ωB97M-V//ωB97X-D3(BJ) predicts that gaseous HfCl3(NHMe) (name: trichloro(methylamido)hafnium) has a Hf 5d share of the extra electron's orbital in the relaxed anion of 59 %, a Hf 6s share of the extra electron's orbital in the relaxed anion of 26 %, a Cl 3p share of the extra electron's orbital in the relaxed anion of 5 %, a share of the extra electron's orbital in the relaxed anion that lies outside the free atoms' occupied shells of 7 % and a root-mean-square radius of the extra electron's orbital in the relaxed anion of 1.8 Å.
ωB97M-V//ωB97X-D3(BJ) gives gaseous HfMe(OMe) (name: methoxo(methyl)hafnium) a Hf 5d share of the extra electron's orbital in the relaxed anion of 92 %, a share of the extra electron's orbital in the relaxed anion that lies outside the free atoms' occupied shells of 7 % and a root-mean-square radius of the extra electron's orbital in the relaxed anion of 1.7 Å.
ωB97M-V//ωB97X-D3(BJ) gives gaseous HfCp2H (name: bis(cyclopentadienyl)hydridohafnium) (remark: a ground state's spin is unsure; more diffuse functions might bind the anion more) a Hf 5d share of the extra electron's orbital in the relaxed anion of 62 %, a C 2p share of the extra electron's orbital in the relaxed anion of 32 %, a share of the extra electron's orbital in the relaxed anion that lies outside the free atoms' occupied shells of 6 % and a root-mean-square radius of the extra electron's orbital in the relaxed anion of 2.2 Å.
ωB97M-V//ωB97X-D3(BJ) gives gaseous Hf(SH)2 (name: bis(sulfanyl)hafnium) a Hf 5d share of the extra electron's orbital in the relaxed anion of 91 %, a share of the extra electron's orbital in the relaxed anion that lies outside the free atoms' occupied shells of 5 % and a root-mean-square radius of the extra electron's orbital in the relaxed anion of 1.6 Å.